Simulation summary

| Formula | Space group | System | Method | Remark | Result |
|---|---|---|---|---|---|
| YPd4Zn8 | C2/m, #12 | neutral zinc monovacancy (site 1 of 4), 26-atom supercell | r²SCAN+rVV10 | - | N(E) within ~0.4 eV of EF 0.411 states/eV per atom |
| MgZr2Ir3(110) surface | P4/mmm, #123 | film 9.3 angstroms in thickness | r²SCAN | - | E_surf 1.58 J/m2 |
| SrMgSn | Pnma | (001) surface, 13.1 Å film | TM | doubtful: it includes the strain energy of another functional's geometry | E_surf 0.86 J/m2 |
| ordered In0.5Ga0.5As | Pmm2, #25 | neutral indium antisite on the arsenic site (next to 4 Ga), 24-atom host supercell, chemical potentials taken from the elemental phases | r²SCAN | - | formation energy 2.32 eV |
| VCrB2 | Amm2, #38 | vanadium-site tungsten, 1 out of 7 | rev-vdW-DF2 | - | N(E) within ~0.4 eV of EF 0.556 states/eV per atom |
| K2Mo3As3 | P-6m2, #187 | - | BEEF-vdW | - | N(E) within ~0.4 eV of EF 0.541 states/eV per atom |
| HfZrSn2Se8 | P3m1, #156 | tin-site lead (site 1 of 2), 1 out of 6 | HSE06+D3(BJ) | - | ΔE_sub 1.28 eV |
| LiSrMgSiN3 | C2/m, #12 | - | r²SCAN | - | mean atomic volume 12.3 A^3/atom |
| KLi6IrO6 | R-3m | neutral Ir-on-Li antisite, 28-atom cell, from the pure elements | GGA-PBEsol | - | formation energy 4.99 eV |
| Y2Pd2In(100) surface | P4/mbm, #127 | film 3.8 angstroms in thickness | r²SCAN+SOC | - | N(E) within ~0.2 eV of EF 0.695 states/eV per atom |
| KAg2VO4(100) surface | I-42m, #121 | film 8.7 angstroms in thickness | HISS | - | ionization potential (IP) 6.68 eV |
| Zr3Co2PtAl3 | P-62m, #189 | cobalt-site ruthenium, 1 out of 6 | r²SCAN | - | cell parameter a 7.017 Å; unit-cell parameter c 3.487 Å; average of the 9 shortest interatomic distances from the doping site 2.734 Å; relative variation of the volume per atom 0.960 % |
| HfZr2TiO8 | Imm2 | (010) surface, 10.1 Å film | r²SCAN | doubtful: a label or description may not fit the structure that was computed | ionization potential (IP) 7.46 eV |
| Ca2ZnGa4Al3 | P-4m2 | neutral Ca vacancy, 30-atom cell | r²SCAN | - | N(E) within ~0.4 eV of EF 0.241 states/eV per atom |
| HgZn4SeTe4(010) surface | Cm, #8 | film 6.4 angstroms in thickness | r²SCAN | - | E_surf 0.29 J/m2 |
| TiTaMoIr | F-43m | (110) surface, 4.4 Å film | HSE | - | theoretical VBM–CBM gap 0.00 eV |